Formula & Case & Method & Remark & Energy of the same dissociation (from the separated reactants to its lowest product found, which may be bonded otherwise than in the equation) [eV] \\
\hline
hydroxylated hexagonal La2O3(0001), with 10.0 OH per nm² & etch step HF(g) → F (on 1 La) + H (on 1 OH), with the surface's La-O parted (HF splitting its H-F bond, starting over La and O), simulation cell of 1.20 nm² & HSE06-D3(BJ)//r2SCAN+rVV10 & not checked against measurements; other bonds change too; the surface has many forms, and lower ones may exist; the surface is metastable, as it has a lower form & -1.79 \\
monolayer MoS2, with one top S in 16 missing & etch step CHF3(g) → CHF2 (on 1 S) + F (on 2 Mo) (CHF3 breaking its C-F bond), surface area of 1.40 nm² per cell & r2SCAN+rVV10 & not checked against measurements & 0.70 \\